Within r²SCAN, Sc4CoIr [F-43m] is found to have a calculated energy gap of 0.00 eV.
Y3PON4 [I4/mcm] was studied in r²SCAN, where its formation energy from the elements equals -2.04 eV atom⁻¹.
Cu3TaTe4 [P-43m] was studied in r²SCAN+rVV10, where its crystallographic density D$_x$ equals 7.13 g/cc, its energy above the lowest-energy combination of other phases equals -70 meV atom⁻¹ and its cohesive energy equals 4.14 eV atom⁻¹.
Ta$_3$ScO$_9$ [Pmc2$_1$, #26] was studied in r²SCAN, where its average volume per atom equals 12.4 Å3/atom.
Within r²SCAN+rVV10, V$_5$Ag$_8$Na$_2$Rb$_3$Cs$_2$O$_{20}$ [C2, #5] is found to have a CB to CB+1 separation ΔE at the CBM k-point of 0.23 eV, a minimum splitting between the top two valence bands near the VBM of 0.03 eV, a smallest principal effective mass of holes of 1.18 m0, a maximum eigenvalue of the hole effective-mass tensor of 3.31 m0, an energy separation between the VBM and the opposite-spin valence band edge of 0.00 eV and a vertical energy spacing from the valence band edge to the next band below of 0.23 eV.
Within r²SCAN+rVV10, IrNaSeS [P3m1, #156] is found to have an average volume per atom of 19.0 Å3/atom.
Cs4ZnSe3 [P21/m] was studied in r²SCAN+rVV10, where its average volume per atom equals 41.0 Å3/atom.
The (011) facet of VO$_2$ (vanadium(IV) oxide) [C2/c, #15] (on: cation) was studied in r²SCAN+U, where its cation-site H$_2$O adsorption energy equals -1.32 eV, its cation-site NH$_3$ adsorption energy equals -1.54 eV and its cation-site adsorption energy of H$_2$O relative to that of NH$_3$ equals 0.22 eV.
InLi$_5$Te$_3$ [P$\bar{3}$m1, #164] was studied in r²SCAN+rVV10, where its net magnetic moment μ equals 0.00 μB per atom.
Within r²SCAN+rVV10, Ta4WMo2As2 [I4/mmm] is found to have an average volume per atom of 16.8 Å3/atom.
the (011) MgBi$_2$Te$_4$ surface [C2/m, #12] was studied in r²SCAN+rVV10, where its surface energy σ equals 0.41 J/m².
A neutral missing nitrogen atom in RuHf$_{29}$N$_{40}$ [C2/m, #12] (N-rich) was studied in r²SCAN, where its ΔE$_f$ equals 1.83 eV.
Within r²SCAN, interstitial helium in Sc$_4$N$_3$ [R$\bar{3}$m, #166] (remark: in a cell of 21 atoms) is found to have a single-atom helium binding energy in the host of -1.92 eV and an excess volume of the cell with one added He atom over the pristine cell of 4.4 Å3.
Cu$_3$RhH [P6$_3$mc, #186] was studied in r²SCAN, where its modulus of rigidity equals 56 GPa and its elastic modulus equals 152 GPa.
Within vdW-DF-cx, YLiSi [P4/nmm, #129] is found to have a net magnetic moment μ of 0.00 μB per atom.
the (100) Ni$_3$Ag$_2$O$_6$ surface [C2/m, #12] (on: cation) was studied in r²SCAN+U, where its cation-site H$_2$O adsorption energy equals -0.82 eV, its cation-site NH$_3$ adsorption energy equals -0.79 eV and its cation-site adsorption energy of H$_2$O relative to that of NH$_3$ equals -0.04 eV.
the (11$\bar{2}$0) Fe$_3$MnSi$_4$ surface [R3, #146] was studied in r²SCAN, where its surface energy σ equals 1.98 J/m².
Measurements on BaSiF6 (R-3m) find a formation enthalpy of -2952 kJ/mol. Within r²SCAN+rVV10, BaSiF6 [R-3m] is found to have a formation energy from the elements of -3.89 eV atom⁻¹.
Within r²SCAN+D4, Ga$_2$SbS$_2$ [P$\bar{3}$, #147] is found to have an average volume per atom of 24.7 Å3/atom.
The (01-12) surface of Sr2LaSbS2 [P-3m1] was studied in r²SCAN+rVV10, where its surface energy σ equals 0.50 J/m².
Within GGA-PBEsol, Ti$_2$KO$_3$ [P$\bar{3}$m1, #164] is found to have a formation energy from the elements of -2.47 eV atom⁻¹.
W$_2$As$_3$ [C2/m, #12] was studied in r²SCAN, where its modulus of rigidity equals 85 GPa and its elastic modulus equals 214 GPa.
Within GGA-PBEsol, Ta$_5$La$_4$BaTlRb$_2$O$_{21}$ [C2/m, #12] is found to have a net magnetic moment μ of 0.00 μB per atom.
VLi$_6$O$_5$Cl [F$\bar{4}$3m, #216] was studied in r²SCAN, where its formation energy from the elements equals -2.32 eV atom⁻¹.
Within r²SCAN, Au$_4$CuK [Cmmm, #65] is found to have a modulus of rigidity of 31 GPa and an elastic modulus of 83 GPa.
Within HSE, MgLu$_4$Cs$_2$Te$_8$ [Pmma, #51] is found to have a calculated energy gap of 1.68 eV.
Within RPBE, the (110) SnNiLi$_2$ surface [F$\bar{4}$3m, #216] is found to have an E$_{ads}$(H) from RPBE of -0.35 eV.
NbHf$_5$C$_6$ [P$\bar{3}$m1, #164] was studied in r²SCAN, where its crystallographic density D$_x$ equals 11.93 g/cc, its energy above the lowest-energy combination of other phases equals 9 meV atom⁻¹, its cohesive energy equals 8.01 eV atom⁻¹ and its Fermi-level density of states equals 0.20 per eV per atom.
the (0001) Mg$_2$SI$_2$ surface [P$\bar{3}$c1, #165] was studied in r²SCAN+rVV10, where its ionisation energy equals 6.28 eV.
Interstitial helium in Al$_{13}$Pd$_7$ [P3m1, #156] was studied in r²SCAN, where its ΔM$_{tot}$ of the cell on adding one He atom equals 0.00 μB.
the (100) PdRbCsGe$_2$ surface [Pmma, #51] was studied in r²SCAN+rVV10, where its electron work function equals 2.22 eV.
Within r²SCAN, a dilute Cu impurity in Ta$_9$Zr$_4$C$_{11}$ [P$\bar{1}$, #2] is found to have a copper heat of solution of 2.99 eV, a heat of solution of copper at its solubility limit of 2.99 eV, a misfit volume of Cu of 7.7 Å3 and a change in heat of solution ΔH$_{sol}$ on going from the elemental reference to saturation of 0.00 eV.